Simulation summary

| Crystal | Symmetry | Case | Functional | Remark | Volume per atom [Å³ per atom] |
|---|---|---|---|---|---|
| tetragonal Y₂PdMn₃In₄ intermetallic | P4̄m2 | - | PET-OMat-S (machine-learned potential) | - | 22.1 |
| trigonal Ti₅Mo₄ intermetallic | P3̄m1 | ε_biax = -1.2% in the (101̄0) plane | hybrid DFT (HSE06) | - | 15.8 |
| tetragonal NpRh₂Ge₂ (neptunium rhodium germanide) | I4/mmm | - | BEEF-vdW | doubtful: the cell isn't fully relaxed | 18.3 |
| rhombohedral Pb₂Cd₂SSe₃ | R3m | - | hybrid DFT (HSE06) | - | 32.6 |
| rhombohedral FeNi₂Au intermetallic | R3̄m | - | optPBE-vdW | - | 13.4 |
| orthorhombic BaCa₂Sn intermetallic | Cmcm | ε_biax = -0.8% in the (001) plane | AM05 | - | 38.2 |
| hexagonal ReB₂ (rhenium boride) | P6₃/mmc | - | hybrid DFT (HSE06) | - | 8.8 |
| orthorhombic AgAu₃In₄O₈ (silver gold indium oxide) | Imm2 | - | DFT (r2SCAN) | - | 14.8 |